DFT results

bare α-Al2O3(1-102) slab, etch step CH3Cl(g) → CH3 (on 1 O) + Cl (on 1 Al) (CH3Cl breaking its C-Cl bond), 1.22 nm² cell by RPBE//r2SCAN+rVV10 (remark: not checked against measurements) -> adsorption energy before reaction (negative if bound) -0.02 eV, reaction energy (from the separated reactants to the product) -0.35 eV